Crystal	Space group	Functional	Length of lattice vector a [angstrom]	c lattice constant [angstrom]	Crystallographic density D_x [g/cc]	Average distance from each atom to its closest neighbor [angstrom]	Mean bond length at the Ta site for 6-fold coordination [angstrom]	measured
TaPbS2	P63/mmc	PBEsol	3.321	17.75	8.859	2.569	2.461	a = 3.3 Å (hexagonal)